DFT results

tetragonal Mg4PbSi (P4/mmm) by LAK => enthalpy of mixing ΔH_mix from the Fm-3m end members Mg2Pb and Mg2Si 45.98 meV per atom